Task: estimate the r²SCAN+rVV10 result for an isolated slab with 8 metal-atom layers built from bulk ferroelectric Pca21 Hf₀.₅Zr₀.₅O₂ in the (111) orientation (polar axis c, Hf and Zr in alternate planes, with 1 × (OH⁻ added on the positive face and H⁺ added on the negative face) per 45 Å² cell) (remark: not checked against measurements).
Answer: surface energy (mean of both faces, relative to the crystal and free H2O at 0 K) 1.23 J/m², energy relative to the bulk monoclinic (P21/c) phase and free H2O at 0 K 256.0 meV per cation, energy of the crystal that it was cut from relative to the bulk monoclinic (P21/c) phase 38.7 meV per cation and energy change from the bare film (per pair of charges put on the faces, taking up H2O, negative if favorable) -2.999 eV

Q: What does r²SCAN-D4//ωB97X-D3(BJ) give for gaseous Ir(PH3) (name: (phosphine)iridium) (remark: not checked against measurements)?
A: The vertical ionization energy is 7.51 eV, the adiabatic ionization energy is 7.44 eV and the vertical electron affinity is 0.68 eV.

Q: What does r²SCAN give for a Ga atom (neighbours O at 1.82, 1.84, 1.85 and 1.89 Å; nearest metal Ga at 3.10 Å; 4.08 Å from the defect) at interstitial H (charge 0; as H on metal; nearest metals Zn at 1.7 Å, Zn at 1.9 Å, Ga at 3.1 Å, Zn at 3.4 Å and Ga at 3.6 Å) in amorphous Ga-Zn oxide (Ga:Zn = 1:1) (remark: a learned potential made the glass; the structure isn't a minimum in HSE06; this form is never the stable one in HSE06)?
A: The net s spin on the atom (in its PAW sphere) is -0.001 electrons, the net p spin on the atom (in its PAW sphere) is 0.000 electrons and the net d spin on the atom (in its PAW sphere) is 0.001 electrons.

Task: estimate the HSE result for substitutional Cl on the O site in amorphous In-Ga-O (In:Ga = 3:1) (at an O site originally bonded to In at 2.15 Å, In at 2.16 Å, In at 2.17 Å, In at 2.21 Å) (remark: a learned potential made the glass; not checked against measurements; one site in one model; in a larger cell the conduction band may take its electrons).
Answer: transition level below conduction band (+1/-1) -0.79 eV

Q: What does r²SCAN ΔSCF give for an In atom (with a share of the trapped electrons; neighbours O at 2.21, 2.28 and 2.37 Å; nearest metal Zn at 3.04 Å; 4.13 Å from the defect) at interstitial H (charge -1; as a hydroxyl; nearest metals Ga at 2.4 Å, Zn at 2.6 Å, In at 3.0 Å, Ga at 3.1 Å and Zn at 3.3 Å) in amorphous 1:3:2 indium-gallium-zinc oxide (remark: not checked against measurements; a learned potential made the glass; metals trap two of the electrons, and in HSE06 such forms are almost never as stable as charge +1; includes a lasting rearrangement of the glass; without the cell's charged background, about 0.2 eV higher per unit of positive charge)?
A: The core-level In 3d binding-energy shift (relative to its element's mean in the defect-free film) is -0.35 eV.

Task: estimate the HSE result for C on O's site in alpha-quartz SiO2 (P3221) (charge -1, spin 1/2, about C1 symmetry, nucleus: O with 2 Si at 1.59 to 1.65 Å, 2.82 Å from the atom with the most spin).
Answer: isotropic ¹⁷O hyperfine coupling a -15.6 MHz, axial ¹⁷O hyperfine coupling b (A∥ = a + 2b) -3.49 MHz, quadrupole coupling eQVzz/h of ¹⁷O -5.04 MHz, field-gradient asymmetry η 0.29, net spin on the atom (in its Voronoi cell) 0.023 electrons and net s spin on the atom (in its PAW sphere) 0.002 electrons

Task: estimate the ωB97X-D3(BJ) result for the homogeneous gas-phase protolytic reaction between TiCl₄ and HI producing TiCl₃I and HCl.
Answer: Ti-Cl distance (reacting bond in the first reactant) 2.16 Å, Ti-Cl Mayer bond order (reacting bond in the first reactant) 1.20, Hirshfeld charge on the Ti in the first reactant 0.42 e, H-I distance (reacting bond in the second reactant) 1.61 Å and H-I Mayer bond order (reacting bond in the second reactant) 0.99

Q: What does r²SCAN give for a Ga atom (neighbours O at 1.89, 1.90, 1.94 and 2.08 Å; H at 1.64 Å; nearest metal Zn at 2.76 Å; 1.64 Å from the defect) at interstitial H (charge -1; as H on metal; nearest metals Ga at 1.6 Å, Zn at 1.9 Å, Ga at 2.5 Å, Zn at 3.2 Å and Zn at 3.5 Å) in amorphous 1:3:6 indium-gallium-zinc oxide (remark: not checked against measurements; a learned potential made the glass; usually not the lowest form at this charge; without the cell's charged background, about 0.2 eV higher per unit of positive charge; with the core hole its sign may differ)?
A: The initial-state Ga 1s binding-energy shift (relative to its element's mean in the defect-free film) is -0.29 eV and the initial-state Ga 1s binding-energy shift (relative to the same atom without the defect) is -0.57 eV.

Q: What does r²SCAN give for an O atom (bonded to 1 Ga and 3 Zn; 2.96 Å from the defect) at an O vacancy holding one H (charge -1; as H on metal; the missing O was bonded to 1 In and 3 Zn; nearest metals Ga at 1.5 Å, In at 1.8 Å, Zn at 2.5 Å, Zn at 2.6 Å and Zn at 3.3 Å) in amorphous 1:1:4 indium-gallium-zinc oxide (remark: not checked against measurements; a learned potential made the glass; metals trap two of the electrons, and in HSE06 such forms are almost never as stable as charge +1; without the cell's charged background, about 0.2 eV higher per unit of positive charge; with the core hole its sign may differ)?
A: The initial-state O 1s binding-energy shift (relative to its element's mean in the defect-free film) is 0.13 eV and the initial-state O 1s binding-energy shift (relative to the same atom without the defect) is -0.07 eV.

Q: What does r²SCAN+rVV10 give for one CO molecule in phosphosilicate glass (PSG) with P:Si = 1:8 (Si₃₂P₄O₇₄ model) (at one cell's bottleneck, centred 2.21 Å from the nearest atom of the undisturbed glass, closest contact O to O 2.53 Å, at the transition state) (remark: the glass is a bond-switching model)?
A: The harmonic wavenumber of the guest with the glass held still (highest mode) is 2170 cm-1, the harmonic wavenumber of the guest with the glass held still (2nd highest mode) is 280 cm-1, the harmonic wavenumber of the guest with the glass held still (3rd highest mode) is 240 cm-1, the harmonic wavenumber of the guest with the glass held still (4th highest mode) is 180 cm-1 and the harmonic wavenumber of the guest with the glass held still (5th highest mode) is 150 cm-1.

Task: estimate the r²SCAN+rVV10 result for rearranged bare monoclinic HfO₂(001) after adsorption of 8.5 HBr/nm² (1.05 nm² cell) (remark: a rebuilt layer, which a real surface needn't reach).
Answer: mean Bader charge (added H bonded to 1 O) 0.62 e and mean H-O bond length (added H bonded to 1 O) 0.975 Å

Q: What does r²SCAN-D4//ωB97X-D3(BJ) give for the gas-phase reaction Si(OCH3)3(CH2CH2CH3) + cyclo[OSiH2OSiH2OSiH2] → Si(OCH3)2(CH2CH2CH3)(OSiH2OSiH2OSiH2OCH3) (second reactant: a molecular model of a siloxane ring of three Si; surface modeled: silica) (remark: not checked against measurements; a lower saddle may exist)?
A: The transition-state enthalpy at 298 K (relative to the separated reactants, singlet path, step 1 of 2) is 38.5 kJ/mol.

Q: What does r²SCAN give for Al-site Tl at the (111) ISF in AlAs (F4̄3m) (charge 0)?
A: The Bader charge of Tl (on the site nearest the fault plane) is 0.44 e, the distance from Tl to its nearest atom (on the site nearest the fault plane) is 2.65 Å, the Bader charge of Tl (far from the fault) is 0.43 e, the distance from Tl to its nearest atom (far from the fault) is 2.649 Å and the relaxation volume (far from the fault) is 12.4 Å³.

Q: What does LAK with a full core hole on r²SCAN geometries give for an O atom (neighbours Ga at 1.77 Å (which has 4 O), Zn at 2.03 Å (4 O), In at 2.14 Å (5 O)) in amorphous InGaZnO₄ with a low mass density of 4.75 g cm⁻³ (defect-free, quenched sample 3, 1 eV broadening, energy scale calibrated to ZnO's measured peak) (remark: not checked against measurements; a learned potential made the glass)?
A: The peak cross-section of the O K-edge absorption (1st of 2 peaks) is 1.07 Mb and the peak cross-section of the O K-edge absorption (2nd of 2 peaks) is 0.44 Mb.

Task: estimate the r²SCAN result for V_O defect in a stack of a-HfO₂ sandwiched between Pt(111) electrodes (9.4 Å from the electrode's outer plane at interface 1, in the amorphous HfO2, at a site bonded to 4 Hf, 9.9×10¹³ per cm²) (remark: one site in one model).
Answer: charge state at the electrode's Fermi level 2 e, number of Bader electrons that the electrode gains from the defect 0.88 and shortest distance across the vacancy, Hf-Hf 3.68 Å

Q: What does ωB97M-V//r²SCAN+rVV10 give for H₂S on Cl-terminated Si(111), all top-layer Si dangling bonds capped by Cl (coverage 0.87 per nm², intact) (remark: not checked against measurements)?
A: The adsorption energy (negative if bound) is -0.15 eV.

Q: What does PBE0-D3(BJ)/SMD//B3LYP-D4 give for the aqueous cleavage of the Sn-O bond of Sn(CH3)(OH)2-OSn(OH)2CH3 (a cluster model of a tin-oxo resist) by H2PO4⁻ (3 further explicit waters, etchant at 1 mol/L, a path on which the metal first binds the new group) (remark: this method missed its lab check; the change with temperature is unreliable; the metal has fewer neighbors than in many solids, so may react far more easily than its film; the metal may hold too few waters; ωB97M-V's barriers on metals are below measured ones; forms with a further bridge, which can be much lower, were left out)?
A: The log10 of the Eyring rate per bond in s⁻¹ (80 °C, 1 mol/L of etchant) is 8.1 and the log10 of the Eyring rate per bond in s⁻¹ (160 °C, 1 mol/L of etchant) is 9.1.

Q: What does RPBE//r²SCAN+rVV10 give for the reaction aniline → NHPh* + H* (by N-H scission) on NiAl (110), bare (0.92 nm² cell) (remark: not checked against measurements)?
A: The reaction energy (from the separated reactants to the adsorbed products) is 0.38 eV.

Q: What does ωB97M-V//ωB97X-D3(BJ) give for the gas-phase dissociation SeHMe⁺ → SeMe⁺ + H (remark: not checked against measurements)?
A: The dissociation energy at 0 K is 3.08 eV.

Q: What does r²SCAN+rVV10 give for t-phase ZrO₂ (P42/nmc) with 6.25% Ba (cation-site basis) and 3.12% compensating O vacancies (O-site basis) (clamped to the polar phase's (001) plane at -2% biaxial strain, in its own lowest orientation, one quasi-random Zr30Ba2O62 cell) (remark: this method missed its lab check; the tetragonal cell is distorted, and is tetragonal only on average)?
A: The mean static permittivity (at fixed strain) is 35.2, the static permittivity normal to the film (at fixed strain, with its fourfold axis along the film's normal) is 25.1, the lowest principal static permittivity (at fixed strain) is 25.0, the middle principal static permittivity (at fixed strain) is 36.6 and the highest principal static permittivity (at fixed strain) is 44.0.

Q: What does r²SCAN+rVV10 give for the reaction Al* + 3 F* + 2 NMe3(g) → AlF3(NMe3)2(g) at the added Al atom (originally bonded to 5 F) on α-AlF₃(011̄2) with one extra AlF₃ formula unit (1.92 nm² cell) (remark: not checked against measurements)?
A: The overall reaction energy per atom removed is 0.30 eV.

Task: estimate the ωB97M-V/SMD//B3LYP-D4 result for the aqueous oxidation of the Si-H bond of Si(SiH3)2F-H (a cluster model of silicon) by H2O2 with HF (3 further explicit waters, etchant at 1 mol/L, its parts already together, one-step oxidation) (remark: this method missed its lab check).
Answer: electronic energy of the reactant complex relative to the separated reactants -26.2 kJ/mol, electronic energy of the transition state relative to the separated reactants (Si-O forms, H-O forms, Si-H breaks, O-O breaks and 4 H transfers) 55.6 kJ/mol and electronic energy of the product complex relative to the separated reactants -472.0 kJ/mol

Q: What does HSE06 + one-dimensional multiphonon theory give for Pt in an interstitial position in 4H-SiC (net spin 0 μB at charge 0 and 1 μB at charge -1) (remark: such values missed their lab check badly, and real capture can be far faster)?
A: The direct multiphonon capture cross-section at 300 K (electron capture at charge 0) is 4.7e-15 cm², the direct multiphonon capture cross-section at 150 K (electron capture at charge 0) is 2.9e-15 cm², the direct multiphonon capture cross-section at 450 K (electron capture at charge 0) is 5.5e-15 cm², the direct multiphonon capture coefficient at 300 K (electron capture at charge 0) is 9.3e-08 cm³/s and the activation energy of the capture cross-section near 300 K (electron capture at charge 0) is 0.01 eV.

Q: What does ωB97M-V//r²SCAN+rVV10 give for SiMe2(NMe2)2 adsorbed on hydroxylated anatase TiO2(001), with 4.7 terminal OH per nm² (coverage 0.78 per nm², reacted: SiC6H19N2 (with H from the surface, unbound)) (remark: not checked against measurements; the real surface's reconstruction is left out; other products may be lower)?
A: The reactive adsorption energy from the gas (negative if exothermic) is -1.37 eV.